compound & symmetry & method & result \\
\hline
W$_{2}$Mo$_{5}$ & R-3m & PET-MAD-S 1.6 (machine-learned potential) & arithmetic mean of the Voigt and Reuss shear moduli 100.9 GPa; Young's modulus E in the Hill approximation 258.1 GPa; stiffness matrix element C11 328.1 GPa; stiffness matrix element C12 125.6 GPa; stiffness matrix element C13 129.4 GPa; stiffness matrix element C33 332.0 GPa \\
AgInSn & Cm & PET-OMat-S (machine-learned potential) & arithmetic mean of the Voigt and Reuss shear moduli 6.31 GPa; Young's modulus E in the Hill approximation 18.11 GPa; VRH Poisson's ratio 0.436; aggregate compressional wave velocity V$_{P}$ 2.653 km/s; polycrystalline shear wave velocity 0.896 km/s; Debye temperature from elastic wave velocities 105.1 K \\